Formula  Space group  System  Method  Remark  Substitution energy E_sub [eV]
MgSnF6  R-3  Si substituting for Sn, 1 in 4  PET-OMat-S+D3(BJ) (machine-learned potential)  -  -2.87
chalcopyrite-type ZnSnP2  -  point defect S_P, 1 of 16 replaced  GGA-PBEsol  -  0.12
tetragonal SrHfO3  I4/mcm, No. 140  point defect Au_Hf, 1 of 8 replaced  TM  doubtful: it includes the strain energy of another functional's geometry  11.84
orthorhombic SrIrIn2  Cmcm, No. 63  point defect Ba_Sr, 1 of 8 replaced  r²SCAN  -  0.18
orthorhombic Ag2BiInS4  Pmn2_1, No. 31  point defect Hg_In, 1 of 4 replaced  GGA-PBEsol  -  1.61
trigonal Sn2S3Te  P3m1, No. 156  point defect Sb_Te, 1 of 4 replaced  PET-MAD-S 1.6 (machine-learned potential)  doubtful: it includes the strain energy of another functional's geometry  0.69
monoclinic Sr3Ga2P4  C2/c, No. 15  point defect Ge_Ga, 1 of 8 replaced  GGA-PBEsol  -  1.21
GeBiTe3  P-1  Si substituting for Ge, 1 in 6  r²SCAN  -  0.36